{"compound": "Nb5N6", "space_group": "No. 193", "system": "C_i", "method": "r²SCAN", "ΔM_tot of the cell on adding one C atom [μB]": 0.00}
{"compound": "Zr5Sc3N8", "space_group": "No. 166", "system": "C_i", "method": "r²SCAN", "ΔM_tot of the cell on adding one C atom [μB]": 0.00}